First-principles data

Compound & Symmetry & System & Functional & Remark & Result \\
\hline
Sr3In2As4 & C2/m & (110) surface, 12.1 Å film & r2SCAN & - & CBM depth below vacuum 2.54 eV \\
Ti3Zn3N & Fd-3m & P substituting for N, 1 in 4 & r2SCAN & - & unit-cell parameter a 11.57 Å; mean dopant-site bond length (CN = 6) 2.345 Å; atomic volume change ΔΩ/Ω0 4.456 % \\
L12 MgPt3 & - & (311) facet, 10.6 Å thin film & r²SCAN+D3(BJ)+SOC & - & WF 4.67 eV \\
CsCrSe2 & R-3m, No. 166 & (11-20) facet, 3.9 Å thin film & r2SCAN & - & net magnetic moment μ 0.75 μ_B/atom \\
ZrTiSb2 & P2_1, No. 4 & - & PBEsol & - & density of electronic states g(E) within roughly 0.2 eV on either side of the Fermi level 0.491 states/eV per atom; polycrystalline shear modulus in the Voigt-Reuss-Hill approximation 63.48 GPa; VRH Young's modulus 160.7 GPa; polycrystalline Poisson's ratio ν (Hill average) 0.266; longitudinal acoustic velocity (polycrystalline average) 5.090 km/s; transverse sound velocity vt of the polycrystalline aggregate 2.874 km/s \\
HfZrMoZn & P4mm, No. 99 & (110) facet, 4.8 Å thin film & r²SCAN+SOC & doubtful: it includes the strain energy of another functional's geometry & specific surface energy 1.91 J m⁻² \\
MgZn3S2Te2 & Pm, No. 6 & V_Te[0] defect (next to 1 Mg and 3 Zn), 32-atom supercell, referenced to the pure elements & PBEsol & - & defect formation energy 2.30 eV \\
LuMnRuSi2 & I-4m2 & - & PBEsol+DMFT & - & largest long-lived d-shell local moment in the paramagnetic state 2.547 μ_B; largest instantaneous d-electron local moment 2.937 μ_B \\
Y3Zn2Ga & C2/m & - & OFR2 & - & density of electronic states g(E) within roughly 0.4 eV on either side of the Fermi level 0.726 states/eV per atom \\
La3Rh2In2Ga & Amm2 & - & HSE06 & - & calculated energy band gap 0.00 eV \\
Mg3Y4Ir & P4/mmm, No. 123 & Lu_Y defect (14-fold site), 1 out of 16 & r2SCAN & - & density of electronic states g(E) within roughly 0.4 eV on either side of the Fermi level 0.746 states/eV per atom \\
Ti6CN2O3 & P-1, No. 2 & C_N[0] defect, 36-atom supercell, referenced to the pure elements & HSE06 & doubtful: it includes the strain energy of another functional's geometry & defect formation energy 1.16 eV \\
312 MAX phase Hf3C2Sn & - & V_Sn[0] defect, 36-atom supercell, referenced to the pure elements & PET-MAD-S 1.6 (machine-learned potential) & - & defect formation energy 2.41 eV \\
Ba4LiAg3Hf2S10 & P1 & - & r2SCAN & doubtful: it includes the strain energy of another functional's geometry & formation enthalpy -1.68 eV atom⁻¹ \\
MgY3Zn4 & R-3m, No. 166 & - & PBEsol & - & density of electronic states g(E) within roughly 0.4 eV on either side of the Fermi level 0.637 states/eV per atom \\
ZrCu5 & P6/mmm & Ta substituting for Zr, 1 in 6 & PBEsol & - & substitution energy E_sub 1.80 eV \\
SrNbO3 & Pnma, No. 62 & (100) facet, 11.3 Å thin film & HSE06 & - & calculated energy band gap 0.00 eV \\
Tl4ZrTe4 & C2/m, No. 12 & (110) facet, 16.2 Å thin film & PBEsol & - & specific surface energy 0.32 J m⁻² \\
LuCuAs2 & P4/nmm, No. 129 & (100) facet, 3.8 Å thin film & PBEsol & doubtful & WF 4.40 eV \\
Ca2Pd2Si & Fdd2, No. 43 & Si_Pd[0] defect, supercell size: 30 atoms & r2SCAN & - & mean radial displacement of the defect's first coordination shell (positive outward) -0.018 Å; maximum host-atom displacement Δr_max 0.185 Å \\
MoCuAl4 & P4/mmm, No. 123 & - & HSE06 & - & density of electronic states g(E) within roughly 0.2 eV on either side of the Fermi level 0.382 states/eV per atom \\
TaCo3 & P6_3/mmc, No. 194 & (0001) facet, 8.2 Å thin film & EAM (force field) & - & specific surface energy 2.05 J m⁻² \\
alpha-cristobalite BeF2 & P41212 & O substituting for F, 1 in 16 & r2SCAN & - & substitution energy E_sub 3.84 eV \\
α-As2Te3 & - & vanadium substituting for tellurium (site 3 of 3), 1 out of 18 & HSE06+D3(BJ) & - & maximum spin magnetic moment on a single atom 2.212 μ_B \\
Sr4Pt3Ga & Pmm2, No. 25 & V_Sr[0] defect (next to 6 Pt), supercell size: 32 atoms & r2SCAN & - & mean radial displacement of the defect's first coordination shell (positive outward) 0.062 Å; maximum host-atom displacement Δr_max 0.266 Å \\
MoSSe & R3m, No. 160 & sheet, 2 monolayers & r²SCAN+D3(BJ)+SOC & - & mh* (harmonic average over directions) 0.835 m_e \\
Ge3S2I2 & C2/m, No. 12 & sheet, 2 monolayers & HISS+SOC & - & valence band maximum below the vacuum level 5.73 eV \\
tetragonal YC2 & I4/mmm & (001) surface, 9.2 Å film & PBEsol & - & specific surface energy 1.21 J m⁻² \\
Sr3ScCrO6 & R-3c, No. 167 & Ba_Sr defect, 16.7% Ba-doped & rSCAN & not the ground state & net magnetic moment of the simulation cell (spin only) 6 μ_B; maximum spin magnetic moment on a single atom 2.774 μ_B \\
ZrS2I2 & - & As_S defect (site 2 of 2) in a sheet, 1 out of 12 & r²SCAN+rVV10 & - & substitution energy E_sub 1.63 eV \\
Zr2Ti4MoN7 & P-1, No. 2 & V_Ti[0] defect (site 2 of 2), supercell size: 42 atoms & LDA & - & density of electronic states g(E) within roughly 0.4 eV on either side of the Fermi level 0.397 states/eV per atom \\
ZrTiN & Pmn2_1, No. 31 & - & LDA & - & density of electronic states g(E) within roughly 0.2 eV on either side of the Fermi level 0.530 states/eV per atom \\